Simulation summary

A C atom (in C3H10N, which has no bond to the surface; bonded to 2 H, N and C) of reacted HNEtMe (turned into C3H10N (with H from the slab, with no bond to the surface)) on hydroxylated α-cristobalite SiO2(101) (single silanols, 4.9 OH/nm²) (adsorbed at an areal density of 0.61/nm²) was studied in r²SCAN+rVV10 (remark: other products may be lower), where its bond length C-H equals 1.09 Å, its bond length C-N equals 1.49 Å, its bond length C-C equals 1.51 Å and its height above the adsorbate-free surface's top heavy atom equals 1.2 Å.
Within r²SCAN+rVV10, a C atom (in C4H10AlO; bonded to 3 H and Al) of reacted AlMe2(OiPr) (split into C4H10AlO (on Mo and O) and CH3 (on Mo)) on Mo(110)-(2×1)-O (θ = 1/2, 3-fold hollow sites) (adsorbed at an areal density of 0.89/nm²) (remark: other products may be lower) is found to have a bond length C-H of 1.09 Å, a bond length C-Al of 1.93 Å and a height above the adsorbate-free surface's top heavy atom of 3.1 Å.
Within r²SCAN+rVV10, a C atom (bonded to H and 2 C; one of 2 alike) of intact adsorbed MgCp2 on bare Ru(0001) (coverage 0.99 per nm²) (remark: partly dissociated, with a bond stretched by over 18%) is found to have a bond length C-H of 1.08 Å, a shortest bond length C-C of 1.40 Å, a longest bond length C-C of 1.42 Å and a height above the adsorbate-free surface's top heavy atom of 3.3 Å.
Within r²SCAN+rVV10, a C atom (in C9H24HfN3; bonded to 3 H and C; one of 3 alike) of the adsorbed product of the step Si-H* + Hf(NEtMe)4 → Si-Hf(NEtMe)3* + HNEtMe on Si(100)-(2×1), with one H on each dimer atom (coverage 0.85 per nm²) (remark: the product may have lower forms) is found to have a bond length C-H of 1.09 Å, a bond length C-C of 1.53 Å and a height above the adsorbate-free surface's top heavy atom of 5.4 Å.
A C atom (in C3H8AlO2; bonded to H, O and 2 C) of the adsorbed product of the step O-AlMe(OiPr)* + H2O → O-Al(OH)(OiPr)* + CH4 (earlier: AlMe2(OiPr) monomer binds at O-H and loses Me as CH4) on α-Al2O3 (0001) (hydroxylated, bridging OH: 15.3 nm⁻²) (adsorbed at an areal density of 0.73/nm²) was studied in r²SCAN+rVV10 (remark: the product may have lower forms), where its bond length C-H equals 1.11 Å, its bond length C-O equals 1.40 Å, its shortest bond length C-C equals 1.52 Å, its longest bond length C-C equals 1.53 Å and its height above the adsorbate-free surface's top heavy atom equals 3.4 Å.